Calculated properties

B2 GaCo (Pm-3m), (110) surface, 8.2 Å film; PET-OMat-S (machine-learned potential); surface energy γ 1.3 J/m²
wurtzite InN (P63mc), (11-20) surface, 7.1 Å film; MACE-MPA-0+D3(BJ) (machine-learned potential); surface energy γ 1.6 J/m²
BaSeS3 (P21/m), (100) surface, 21.7 Å film; DFT-PBEsol; surface energy γ 0.3 J/m²
C16 Zr2Ni (I4/mcm), (101) surface, 8.2 Å film; PET-OMat-S (machine-learned potential); surface energy γ 1.6 J/m²
β-CuPd(110), thickness t = 6.3 Å; DFT-PBEsol; surface energy γ 1.8 J/m²
Ga3In2Sb5 (R3m), (11-20) surface, 8.9 Å film; SevenNet-0 (machine-learned potential); surface energy γ 0.3 J/m²
Zr2CoP (P21/m), (010) surface, 7.3 Å film; DFT-PBEsol (remark: doubtful: it includes the strain energy of another functional's geometry); surface energy γ 2.2 J/m²
NiPtGe2(010) (P21/m, monoclinic), thickness t = 3.6 Å; DFT-PBE (remark: doubtful: it includes the strain energy of another functional's geometry); surface energy γ 0.9 J/m²
SnAg2BaSe4(001) (I222, orthorhombic), thickness t = 4.3 Å; DFT-PBE; surface energy γ 0.2 J/m²
GeSiO4(001) (P2/c, monoclinic), thickness t = 7.0 Å; DFT-PBE; surface energy γ 1.3 J/m²
ZnMgTe2(100) (Pmn21, orthorhombic), thickness t = 4.5 Å; PW91; surface energy γ 0.3 J/m²
face-centered cubic ruthenium metal(111), thickness t = 10.9 Å; DFT-PBE; surface energy γ 2.3 J/m²
PtS (platinum monosulfide) (P42/mmc, tetragonal), (101) surface, thickness t = 12.1 Å; DFT-PBEsol; surface energy γ 0.9 J/m²
Ti2ZrN3(010) (Immm, orthorhombic), thickness t = 4.4 Å; DFT (LDA) (remark: doubtful: it includes the strain energy of another functional's geometry); surface energy γ 1.8 J/m²
GaSc4N5(110) (C2/m, monoclinic), thickness t = 5.9 Å; DFT-PBEsol; surface energy γ 2.7 J/m²
Cr2BaAs2(101) (I4/mmm, tetragonal), thickness t = 11.8 Å; DFT-PBE (remark: not the ground state); surface energy γ 0.9 J/m²
WTi5C6 (C2/m), (100) surface, 19.2 Å film; DFT (LDA); surface energy γ 2.0 J/m²
Al2O3 (aluminium oxide) (Pnnm, orthorhombic), (010) surface, thickness t = 14.6 Å; DFT-PBE; surface energy γ 1.6 J/m² [measured: Al2O3 (phase not stated): mean surface energy 0.905 J/m² (face)]
PtIrSi2(010) (Pmc21, orthorhombic), thickness t = 6.0 Å; optB88-vdW (remark: doubtful: it includes the strain energy of another functional's geometry); surface energy γ 2.0 J/m²
AlCuTi(11-20) (P3m1, trigonal), thickness t = 5.6 Å; DFT-PBE; surface energy γ 1.4 J/m²
L11 CuNi(11-20), thickness t = 7.4 Å; DFT-PBEsol; surface energy γ 2.4 J/m²
AuCd-type IrMo(110), thickness t = 5.9 Å; DFT-PBE; surface energy γ 3.1 J/m²
B1 aluminium arsenide(001), thickness t = 8.0 Å; PBE+D3(BJ) (remark: doubtful: it includes the strain energy of another functional's geometry); surface energy γ 0.8 J/m²
In4Au(001) (Ccce, orthorhombic), thickness t = 12.8 Å; PBE+D3(BJ) (remark: doubtful: it includes the strain energy of another functional's geometry); surface energy γ 0.9 J/m²